First-principles data

- amorphous In-Ga-Zn oxide (In:Ga:Zn = 2:1:1), O atom (of those within 4 Å) whose 1s level changes most at an O vacancy (charge 0): LAK with a full core hole on r2SCAN geometries (remark: such values missed their lab check; a learned potential made the glass; some sites may ionize in a larger cell; some sites include a lasting rearrangement of the glass) change in onset energy of an atom's O K-edge absorption on introducing the defect, highest of 33 sites 0.36 eV, site-to-site variation in the shift of the oxygen K-edge onset (1σ, 33 sites) 0.35 eV, mean shift of the O K-edge absorption onset for the 4 sites coordinated by 2 In and 1 Ga, relative to the same atom in the defect-free structure -0.29 eV, average defect-induced shift in the absorption onset of the O K edge, same atom with and without the defect, for the 6 absorbing sites bonded to 2 In, 1 Ga and 1 Zn -0.11 eV, shift of the O K-edge absorption onset relative to the same atom without the defect, mean over the 3 sites bonded to 3 In -0.54 eV